DFT results

r2SCAN run on Ga₄SeSTe₄ in P1, no. 1 finished: hole mass (harmonic mean over directions) = 0.417 m_e, highest zone-centre vibration of the computed cell = 370.9 cm⁻¹, energy of mixing from Ga2SeTe2 and Ga2STe2 in the Cc structure = 0.594 meV/atom
SOGGA run on K₃Na₃Sb₂AsH₃ in R3, no. 146 finished: hole mass (harmonic mean over directions) = 0.707 m_e